1. V6RhCo intermetallic (Pm-3), Co(V)[0], pure-element reservoirs, 32-atom supercell: DFT (r2SCAN) formation energy 0.79 eV
2. titanium tantalum nitride Ti3TaN (Pm-3m), V(Ta)[0], pure-element reservoirs, 40-atom supercell: DFT (r2SCAN) formation energy 2.06 eV
3. NaAg3HfS4 (P-43m), neutral Ag-on-S antisite, 36-atom cell, from the pure elements: hybrid DFT (HSE06) (remark: doubtful: it includes the strain energy of another functional's geometry) formation energy 4.51 eV
4. lead cadmium selenide Pb5CdSe6 (C2/m), (010) facet, 6.4 Å slab: DFT (r2SCAN) ionization energy 4.41 eV
5. Pt6Cu5Al (Cmmm): DFT (PBEsol) volume 13.4 Å³/atom
6. titanium rhodium silicide Ti2RhSi2 (P4/mbm), (100) facet, 12.2 Å slab: r²SCAN+SOC work function 4.15 eV
7. tetragonal barium tungsten oxide, Sc(Ba), 1 in every 8 substituted: DFT (r2SCAN) net spin moment of the cell 1 μB, largest spin moment on one atom 0.266 μB
8. NbCl3Br (C2/m): r²SCAN+D3(BJ) volume 25.6 Å³/atom